Task: estimate the r²SCAN result for the (102) surface of Fe5AlB2 [I4/mcm].
Answer: E_surf 2.26 J m-2

Q: What does r²SCAN give for rhombohedral AgCuIn2S4 [#160]?
A: The mass density is 5.59 g/cm3, the decomposition energy (negative if stable) is 72 meV per atom and the atomisation energy per atom is 3.46 eV per atom.